Computed values

Compound & Case & Method & Remark & Bader charge on the Rb atom [e] & Total spin moment of the cell [Bohr magnetons] \\
\hline
added Rb atom in a-SiCN:H (H content 39 at.%) & total cell charge +1, mean over cells of the lowest-energy site & DFT-r2SCAN & the glass is a bond-switching model & 0.89 & 0 \\